Ru2ZrSiGe [P4/mmm, tetragonal], periodic 1/1 multilayer
functional: PET-OMAD-S (machine-learned potential)
formation enthalpy: -0.64 eV per atom

Sn2Zn3Co2Mg [P3m1, trigonal]
functional: r²SCAN
N(E) within ~0.4 eV of E_F: 0.464 states/eV per atom

VZrTe4 [P-3m1, trigonal], periodic 2/2 multilayer
functional: rev-vdW-DF2
N(E) within ~0.4 eV of E_F: 0.637 states/eV per atom
spin polarisation near the Fermi level: 47.79 %
maximum local spin moment: 1.367 μB

Ti2SiGe [Pmc21], 1 + 1 superlattice
functional: MACE-MPA-0 (machine-learned potential)
formation enthalpy: -0.67 eV per atom